Simulation summary

crystal; symmetry; system; functional; remark; electron affinity [eV]
Sn2PtS5Se; Cm; 2D form, 2 layers thick; r²SCAN+D3(BJ); doubtful; 4.8